Calculated properties

Within PET-MAD-S 1.6 (machine-learned potential), hexagonal Nb6AlSiC4 in P-6m2 is found to have a B_0 of 201 GPa. Sb2S2Te in I4/mmm was studied in rSCAN (remark: doubtful), where its electronic DOS in a window of about ±0.2 eV centered on the Fermi energy equals 0.115 states/eV per atom.